[r2SCAN] metallic rhodium [Fm-3m], decohesion at a (111) layer of titanium atoms substituting for rhodium, 4.0 Ti atoms/nm² (1 per 4 primitive surface cells), charge-neutral supercell, cleaved between atomic layers 2.19 Å apart, Ti on the relaxed cleavage surface (remark: r2SCAN probably overstates the clean faces' magnetism): Bader charge of Ti = 1.47 e, shortest Ti-Rh distance = 2.61 Å, height of Ti above the outermost host atom = -0.05 Å
[rev-vdW-DF2] reaction Mo(CH2CHCH2)Cp(CO)2* → MoCp(CO)2* + CH2CHCH2* on Mo(321) precovered with 1.8 (Cp) per nm², supercell area of 1.67 nm² (remark: this method missed its lab check on clean surfaces' barriers; the barrier may be far too high, as the path may not begin at the reactant's lowest pose; the clean surface was searched harder than the layer; DFT didn't follow the whole path; the clean surface's value is doubtful): energy of the transition state less that on the clean surface, both relative to the gas = 0.74 eV
[r2SCAN] platinum silicide [Pnma], MnP-type, b < a < c, (010)[100] shear, all other stress components relaxed (remark: in r2SCAN the structure is unstable, or nearly so, even before it's strained; the structure may change to another form before the highest stress): volume change (at 30.6% shear strain) = 5.2 %, volume change (at 31.5% shear strain) = 5.6 %, volume change (at 35% shear strain) = 6.6 %, volume change (at 38.5% shear strain) = 7.2 %, volume change (at 42% shear strain) = 7.2 %
[r2SCAN+rVV10] H12Si108 model of a-Si:H with 10% H, reaction Si-H + NH3 → Si-NH2 + H2 of one molecule with one Si-H bond, at one 1.51 Å bond picked for a low product, with the attacked Si bonded to 1 H and 3 Si, and the leaving H to 1 Si, with the molecule beside it, before it reacts (remark: a learned potential made the glass): distance from the attacked Si to the leaving H = 1.51 Å, distance from the attacked Si to the molecule's N = 4.14 Å, distance from the molecule's N to the transferred H = 1.02 Å, distance from the leaving H to the transferred H = 5.04 Å
[r2SCAN] Ga2O3 with an amorphous structure, O atom (bonded to 3 Ga; 3.48 Å from the defect) at an O vacancy (charge 0; the missing O was bonded to 3 Ga; nearest metals Ga at 1.4 Å, Ga at 1.5 Å, Ga at 2.8 Å, Ga at 3.2 Å and Ga at 3.3 Å) (remark: not checked against measurements; a learned potential made the glass; with the core hole its sign may differ): initial-state O 1s binding-energy shift (relative to its element's mean in the defect-free film) = 0.10 eV, initial-state O 1s binding-energy shift (relative to the same atom without the defect) = -0.06 eV
[r2SCAN+rVV10//rev-vdW-DF2] reaction ZrCp2Cl* → ZrCp2* + Cl* on Al-terminated D023-ZrAl3(110) (remark: this method puts whole depositions too far uphill): reaction energy (each species adsorbed separately) = 0.05 eV
[PBEsol] dimerized Si(100)-(2×1) slab with one Si–NH2 and one Si–H bond per dimer (all Si–NH2 on the same side of the row), band of the bend of SiH bonded to three Si (6 modes per cell) at the reacting site after the step N-H* + HfCl4 → N-HfCl3* + HCl, 1.2 nm² surface cell (remark: not checked against measurements; the product may have lower forms; rough, from few k-points): infrared intensity (per cell, summed over both in-plane directions) = 1500 km/mol
[RPBE//r2SCAN+rVV10] α-cristobalite SiO2(101) at a hydroxyl coverage of 4.9 nm⁻² (one OH per silanol Si), reaction La-O-H* + SiH3(NiPr2) → La-O-SiH3* + HNiPr2 (next cycle's ligand exchange; following O-H* + LaCp3 → O-La(C5H5)2* + CpH and then O-La(C5H5)2* + H2O → O-La(C5H5)(OH)* + CpH and then O-La(C5H5)(OH)* + H2O → O-La(OH)2* + CpH; the grafted La is bonded to two O and two OH of the surface), cell area 1.63 nm² (remark: r2SCAN+rVV10 missed its lab check on barriers; the reference surface relaxed to a lower form; the saddle may be that of another motion; the starting fragment isn't quite the equation's): activation barrier (largest rise from a minimum to a saddle) = 0.21 eV, transition-state energy (relative to the separated reactants) = 0.29 eV, reverse barrier (from the adsorbed products) = 0.54 eV, overall barrier (largest rise from any state to a later one, desorption included) = 0.29 eV
[r2SCAN with semicore states] amorphous 2:3:1 indium-gallium-zinc oxide, O atom (bonded to 1 In and 2 Ga at 1.83 to 2.11 Å), pristine, quenched model 6 (remark: such values missed their lab check; a learned potential made the glass): quadrupole coupling C_Q of ¹⁷O = 4.97 MHz
[rev-vdW-DF2] the reaction star-C4* → CCC* + C* on Al/Co-terminated CoAl(110), star-C4: three bare carbon atoms around a fourth (remark: not checked against measurements; the program warned about an electronic state): reaction energy (each species adsorbed separately) = -1.37 eV
[rev-vdW-DF2] SiHCl3 adsorbate on Si-terminated NbSi2(10-12) bearing 16.3 F atoms nm⁻², supercell area of 1.53 nm² (remark: the surface itself rearranges; the layer has a lower arrangement that the search missed; may include a further rebuilding of the surface): net Bader charge on the adsorbate = 0.03 e, work function change on adsorption = -0.17 eV, highest harmonic wavenumber of the adsorbate = 2235 cm-1
[optB88-vdW//rev-vdW-DF2] H2* + Cl* → HCl* + H* on Al/Rh-terminated RhAl(110) with a Cl precoverage of 6.9 per nm², supercell area of 1.01 nm² (remark: the same calculation in rev-vdW-DF2 missed its lab check on clean surfaces' barriers): activation barrier from the separately adsorbed reactants = 1.04 eV, energy of the transition state less that on the clean surface, both relative to the gas = 0.21 eV
[DD-RSH-CAM] GaAl7N8 [Cm], Ba_{Al}, atomically ordered alloy, substitution at the 2a Wyckoff site, 4 neighbouring N atoms, average site–N distance 1.90 Å (remark: a lower state may be missing; this method missed its lab check): transition level above valence band (+3/+2) = 0.49 eV, transition level below conduction band (+3/+2) = 5.50 eV, transition level above valence band (+2/+1) = 1.14 eV, transition level below conduction band (+2/+1) = 4.85 eV, transition level above valence band (+1/0) = 1.38 eV, transition level below conduction band (+1/0) = 4.61 eV
[HSE06 on r2SCAN geometries] heavily doped Ge (Fd-3m) with Zn substituting for 1.56% of the host atoms (6.8×10²⁰ cm⁻³), periodic dopants in charge state q = 0, undoped lattice parameters from r2SCAN, w/o SOC, CB edge taken as E_c(L) (remark: not checked against measurements; the Fermi level is uncertain): Fermi level below the valence band edge = 0.455 eV, Fermi level below the conduction band edge = 1.028 eV
[BEEF-vdW on rescaled rev-vdW-DF2 geometries] H in place of one Co atom in the top plane of the Co/Si-terminated CoSi2(110) surface, H sits at the side of the vacancy, whose formation is included (remark: the same calculation in rev-vdW-DF2 missed its lab check on pure metals): substitution energy (H taken from gaseous ½ H2, Co returned to ferromagnetic solid Co) = 1.15 eV, segregation energy (from the like site 3.8 Å deep, negative if this site is favored) = -1.36 eV
[r2SCAN] substitutional B on an Si site at the coincidence interface between tetragonal MoSi2(110) and Si-terminated cubic 3C-SiC(111), most compressed Si site substituted (one solute per 0.71 nm²), 4:9 commensurate cells, misorientation 0.1°, SiC strains -2% and -2.3% (remark: not checked against measurements; an idealized interface, with no sites tried inside the SiC): segregation energy from a substitutional site in bulk MoSi2 (negative if bound) = 0.15 eV
[harmonic transition-state theory on rev-vdW-DF2] H2O2* → OOH* + H* on Ir(111) with 2.5 Me-amd per nm², 1.61 nm² cell, Me-amd: N,N'-dimethylacetamidinate (remark: this method missed its lab check on clean surfaces' barriers): log10 of the forward rate constant in s⁻¹ (200 °C) = 9.0, log10 of the forward rate constant in s⁻¹ (300 °C) = 9.5, log10 of the forward rate constant in s⁻¹ (400 °C) = 9.8
[PBE0-D3(BJ)//ωB97X-D3(BJ)] neutral loss of NCO on electron ionization of gaseous Y(NCO)3 (products: Y(NCO)2⁺ + NCO + 2 e⁻) (remark: not checked against measurements): thermochemical threshold energy at 0 K = 11.56 eV
[r2SCAN] amorphous InGaZnO4 of low density (4.75 g/cm³), Zn atom (bonded to 4 O; 3.33 Å from the defect) at interstitial H (charge +1; as a hydroxyl; nearest metals Ga at 2.4 Å, Zn at 2.6 Å, In at 2.7 Å, Ga at 3.2 Å and Zn at 3.3 Å) (remark: such values missed their lab check; a learned potential made the glass; includes a lasting rearrangement of the glass): quadrupole coupling C_Q of ⁶⁷Zn = -14.4 MHz, field-gradient asymmetry η = 0.80
[r2SCAN ΔSCF on r2SCAN+rVV10 geometries] clean (001) face of TiSi2 in the C54 structure, Si atom (in C2H6ClSi; bonded to 2 C and Cl, and to Si of the surface) of reacted SiMe2Cl2 (split into C2H6ClSi (on Si and Ti) and Cl (on Ti)), adsorption density 0.64 nm⁻² (remark: its lab check passed, but had no case like this; the thin slab distorts; the surface is metastable, as it has a lower form; other products may be lower): core-level Si 2p3/2 binding energy (from the Fermi level, calibrated to one measured line) = 100.89 eV, core-level Si 2p3/2 binding-energy shift (relative to the substrate's own line) = 1.92 eV, initial-state part of the Si 2p3/2 shift (relative to the substrate's own line) = 1.07 eV, final-state (screening) part of the Si 2p3/2 shift (relative to the substrate's own line) = 0.85 eV
[HSE06 on r2SCAN geometries] amorphous 5:1:3 indium-gallium-zinc oxide, O atom (bonded to 1 In, 1 Ga and 2 Zn; 3.12 Å from the defect) at interstitial H (charge +1; as a hydroxyl; nearest metals Zn at 2.4 Å, Ga at 2.4 Å, In at 2.4 Å, In at 2.5 Å and Zn at 2.6 Å) (remark: such values missed their lab check; a learned potential made the glass): quadrupole coupling C_Q of ¹⁷O = 2.33 MHz
[LDA] antipolar orthorhombic Pbca Hf0.5Zr0.5O2 with 3.12% uncompensated O vacancies on the O sites, lattice-matched to the polar phase's (001) plane under -2% biaxial strain, own minimum-energy orientation, cation disorder from a single Hf16Zr16O62 SQS (remark: not checked against measurements): shortest edge of the pseudocubic cell = 4.898 Å, middle edge of the pseudocubic cell = 5.091 Å, longest edge of the pseudocubic cell = 5.192 Å
[DD-r2SCAN] zinc-blende GaAs [F-43m], Ga on As's site next to a vacancy of As, net spin 1 μB at charge -2 and 0 μB at charge -3, in a metastable form at charge -2 (remark: one charge is never the lowest (negative U); the same atoms are lower as another defect): mass-weighted displacement ΔQ between the charge states (-2/-3) = 2.73 amu^½ Å, largest displacement of an atom between the charge states (-2/-3) = 0.15 Å
[DD-r2SCAN] cubic diamond (carbon), nearest-neighbor Al_{C}–C_{i} pair, energetically preferred configuration in each charge state (remark: the spin is unsure): transition level above valence band (-1/-2) = 4.17 eV, pressure coefficient of the transition level's height above the valence band (-1/-2) = 0 meV/GPa, pressure coefficient of the transition level's depth below the conduction band (-1/-2) = 5 meV/GPa